Crystal, Space group, System, Functional, Magnetization M [μB per atom]
VP₂S₆, No. 146, -, r2SCAN+rVV10, 0.1
L10 FeNi, No. 123, "(110) facet, 7.0 Å thin film", PBEsol+SOC, 1.7